| Formula | Symmetry | System | Method | Result |
|---|---|---|---|---|
| ZrZnP | P31m | arsenic dopant on a phosphorus site (AsP) (next to 3 Zn and 6 Zr), 1 in 9 | DFT (PBE) | near-Fermi-level density of states (DOS, window half-width ≈ 0.4 eV) 0.536 states/eV per atom |
| YLuTa2O8 | P2 | - | DFT (r2SCAN) | average electron effective mass 2.11 m0 |
| K2BiAsSnS6 | P3 | - | DFT (LDA) | mean atomic volume 25 Å3/atom |
| ordered Cd0.25Zn0.75O (11-20) | P3m1 | 4.9 Å film | DFT (PBEsol) | γ_surf 0.9 J m-2 |
| WC-type NbN | P-6m2 | (11-20) surface, 4.4 Å film | DFT (r2SCAN) | near-Fermi-level density of states (DOS, window half-width ≈ 0.2 eV) 0.798 states/eV per atom |
| MoReS2Te2 | Imm2 | antimony dopant on a rhenium site (SbRe), 1 in 4 | DFT (PBEsol) | substitutional energy 2.1 eV |
| NiTeSe | P3m1 | neutral hydrogen interstitial (H_i), 27-atom cell, from the pure elements | r²SCAN+D3(BJ) | formation energy 0.8 eV |
| BaSrH3NO6 | P-6 | - | DFT (PBEsol) | formation energy per atom -1.7 eV atom⁻¹ |